Computed values

When valence-band holes in type-II clathrate Ge is calculated with r2SCAN+SOC (remark: The undoped crystal's own electrons and holes change the coefficient by 10 μV/K or more up to 10¹⁸ per cm³ at 900 K, and the second set's often at heavier doping and lower temperature too. Those values hang on the gap, and on giving electrons and holes the same relaxation time. r2SCAN usually makes a gap too narrow. In the DFT code and without spin-orbit coupling, HSE06 gives these bands a gap of 1.43 eV), the Seebeck coefficient α for a doping density of 1e+18/cm³ at 600 K is 675 uV/K, the Seebeck coefficient α for a doping density of 1e+19/cm³ at 600 K is 477 uV/K, the Seebeck coefficient α for a doping density of 1e+20/cm³ at 600 K is 284 uV/K and the Seebeck coefficient α for a doping density of 1e+21/cm³ at 600 K is 122 uV/K.

We ran HSE06+SOC on valence-band holes in MgHg2CdSe4 in I-42m and found that its Seebeck coefficient α for a doping density of 1e+18/cm³ at 600 K is 615 uV/K, its Seebeck coefficient α for a doping density of 1e+19/cm³ at 600 K is 418 uV/K, its Seebeck coefficient α for a doping density of 1e+20/cm³ at 600 K is 230 uV/K and its Seebeck coefficient α for a doping density of 1e+21/cm³ at 600 K is 93 uV/K.

When valence-band holes in Ca3GaAs3 in Pnma is calculated with HSE06+SOC, the Seebeck coefficient α for a doping density of 1e+18/cm³ at 600 K is 498 uV/K, the Seebeck coefficient α for a doping density of 1e+19/cm³ at 600 K is 307 uV/K, the Seebeck coefficient α for a doping density of 1e+20/cm³ at 600 K is 151 uV/K and the Seebeck coefficient α for a doping density of 1e+21/cm³ at 600 K is 42 uV/K.

When holes in RbVO2(SeO4)·3H2O in P21 is calculated with r2SCAN+SOC (remark: The holes are so heavy that they may hop rather than move in bands, which the calculation assumes), the Seebeck coefficient α for a doping density of 1e+18/cm³ at 600 K is 786 uV/K, the Seebeck coefficient α for a doping density of 1e+19/cm³ at 600 K is 588 uV/K, the Seebeck coefficient α for a doping density of 1e+20/cm³ at 600 K is 389 uV/K and the Seebeck coefficient α for a doping density of 1e+21/cm³ at 600 K is 184 uV/K.

When electrons in Sr2NCl in R-3m is calculated with r2SCAN+SOC, the Seebeck coefficient α for a doping density of 1e+18/cm³ at 600 K is -617 uV/K, the Seebeck coefficient α for a doping density of 1e+19/cm³ at 600 K is -419 uV/K, the Seebeck coefficient α for a doping density of 1e+20/cm³ at 600 K is -227 uV/K and the Seebeck coefficient α for a doping density of 1e+21/cm³ at 600 K is -79 uV/K.

When holes in HgC4N2H4Br2 in C2/m is calculated with HSE06+SOC, the Seebeck coefficient α for a doping density of 1e+18/cm³ at 600 K is 710 uV/K, the Seebeck coefficient α for a doping density of 1e+19/cm³ at 600 K is 511 uV/K, the Seebeck coefficient α for a doping density of 1e+20/cm³ at 600 K is 312 uV/K and the Seebeck coefficient α for a doping density of 1e+21/cm³ at 600 K is 110 uV/K.

When electrons in Sr2B2O5 in P21/c is calculated with HSE06+SOC, the Seebeck coefficient α for a doping density of 1e+18/cm³ at 600 K is -495 uV/K, the Seebeck coefficient α for a doping density of 1e+19/cm³ at 600 K is -299 uV/K and the Seebeck coefficient α for a doping density of 1e+20/cm³ at 600 K is -126 uV/K.

When valence-band holes in Y2SnTe4 in C2/m is calculated with r2SCAN+SOC (remark: The undoped crystal's own electrons and holes change the coefficient by 10 μV/K or more up to 10¹⁸ per cm³ at 600 K and up to 10¹⁹ at 900 K, and the second set's often at heavier doping and lower temperature too. Those values, of which some even have their sign reversed, hang on the gap, and on giving electrons and holes the same relaxation time. r2SCAN usually makes a gap too narrow. HSE06 gives these bands a gap of 0.77 eV), the Seebeck coefficient α for a doping density of 1e+18/cm³ at 600 K is 415 uV/K, the Seebeck coefficient α for a doping density of 1e+19/cm³ at 600 K is 349 uV/K, the Seebeck coefficient α for a doping density of 1e+20/cm³ at 600 K is 172 uV/K and the Seebeck coefficient α for a doping density of 1e+21/cm³ at 600 K is 56 uV/K.